Calculated properties

## Pt₅GaP (platinum gallium phosphide) (P4/mmm), (112) surface plane
r2SCAN+rVV10 results
vacuum work function: 5.39 eV

## La-Cu-Al compound LaCu₄Al₈ (I4/mmm)
r²SCAN results
ρ_calc: 5.02 g/cm³
atomisation energy per atom: 4.04 eV per atom
electronic density of states at the Fermi level N(EF): 0.24 per eV per atom

## Ra-Al compound RaAl₃ (Cmcm)
r²SCAN results
volume per atom: 27.7 Å³ per atom

## Al₂F₃H₃ (R3̄), Be_Al
r2SCAN, against HSE06's band edges results
donor level below the CBM: 1.42 eV
dopant acceptor ionisation energy (Ea − Ev): 3.16 eV
trap depth of the deepest defect level, relative to the nearest band edge: 1.42 eV

## natisite-type GeNa₂O₅Ti
r²SCAN results
ρ_calc: 3.61 g/cm³
ΔE vs. competing phases: -12 meV atom⁻¹
atomisation energy per atom: 5.21 eV per atom
measured: density = 3.56 g/cm³ (single crystal, X-ray density, X-ray diffraction)

## B-doped diamond (C) with a dopant concentration of 10^19 cm⁻³, annealed at 600 °C after growth at 1100 °C and a hydrogen pressure of 10^−1 bar
VASP (PBEsol) results
remark: hydrogen from H2 or its compound with the anion, whichever gives it the lower chemical potential
log10 of the free hole concentration p in cm⁻³: 17.73
log10 of the solubility limit in cm⁻³: 19.41
supersaturation Δμ: -0.200 eV

## cobalt monophosphide(011) surface (Pnma)
RPBE results
RPBE ΔE_ads(*H): -0.08 eV
RPBE ΔE_ads(*S): -0.10 eV
RPBE adsorption energy of H relative to that of S: 0.02 eV

## NaCl-type thorium monoselenide
GGA-PBE results
formation enthalpy: -1.54 eV per atom